[r²SCAN] CCeCo (#14): stabilization energy of the best altermagnetic state over the best non-altermagnetic state = -32.4 meV per magnetic atom
[r2SCAN+U] InTiO3 (C2/m): magnetic moment = 0.0 μ_B/atom
[r²SCAN] LiAl3B6O12(OH)4 (R3m): formation energy from the elements = -2.4 eV/atom
[r²SCAN] Ir7Ni3 (#12): incompressibility = 312 GPa
[r²SCAN] GdSc3O6 (P21/m): magnetic moment = 0.0 μ_B/atom
[r2SCAN+rVV10] ScAlCO (R-3m): formation energy from the elements = -2.0 eV/atom
[r2SCAN+rVV10] Te2Zr (#194): volume per atom = 32 Å³/atom
[r2SCAN+rVV10] InNi2Sb3 (#4): volume per atom = 21 Å³/atom
[r2SCAN+U] CuFeO6Sc2 (#10): magnetic moment = 0.0 μ_B/atom
[r²SCAN] Li2IrTeSe5 (P-1): formation energy from the elements = -0.6 eV/atom
[r²SCAN] alpha-AlF3 (R-3c): mass density = 3.24 g/cm3, energy relative to the most stable decomposition products = -3833 meV per atom, cohesive energy (E_coh) = 5.43 eV/atom [expt.: density = 3.2 g/cm³, cohesive energy = 2067.5 kJ/mol (298 K, standard enthalpy of atomisation)]
[r²SCAN] GaMn2 (#139): formation energy from the elements = -0.1 eV/atom
[r2SCAN+U] Mn2O3 (#205): mass density = 4.95 g/cm3, energy relative to the most stable decomposition products = 6 meV per atom, DOS at EF = 0.13 per eV per atom [expt.: Mn2O3 (α, Ia-3): density = 4.89 g/cm³ (298 K)]
[r2SCAN+DMFT at 600 K, paramagnetic] alpha-As2Cu3O8 (#14), double counting: following, bands: r2scan, kelvin: 600: largest persistent on-site moment along one axis in the paramagnetic DMFT solution = 0.89 μ_B, largest DMFT instantaneous on-site magnetic moment (z component) = 0.95 μ_B
[r2SCAN+U+rVV10] Fe2(SO4)2(OH)2·7H2O (#1): shear modulus = 17 GPa, E = 43 GPa
[r2SCAN+rVV10] Ni2GaAlS5 (P63mc): mass density = 3.82 g/cm3, energy relative to the most stable decomposition products = 7 meV per atom, cohesive energy (E_coh) = 4.36 eV/atom